First-principles data

r2SCAN+rVV10 run on triclinic Ag3Cd3Ga11Te20 [P1] finished: ρ_calc = 5.72 g/cc, E_compound − E_competing phases = 37 meV atom⁻¹, cohesive energy = 2.98 eV/atom
r2SCAN run on orthorhombic MgAlBO4 [Imma] finished: ρ_calc = 3.80 g/cc, E_compound − E_competing phases = 319 meV atom⁻¹, cohesive energy = 5.97 eV/atom; vs experiment: MgAlBO4 (sinhalite, Pnma): density 3.48 g/cm³ (single crystal, natural gem, some iron)
r2SCAN+rVV10 run on monoclinic Tl2Sn2S3 [C2/c] finished: ρ_calc = 6.44 g/cc, E_compound − E_competing phases = -9 meV atom⁻¹, cohesive energy = 3.47 eV/atom; vs experiment: Tl2Sn2S3 (monoclinic): density 6.55 g/cm³ (X-ray)
r2SCAN run on KLa3Sc2Ru4As4O5 [P4/mmm] finished: ρ_calc = 6.86 g/cc, E_compound − E_competing phases = 24 meV atom⁻¹, cohesive energy = 5.90 eV/atom, N(EF) = 0.37 per eV per atom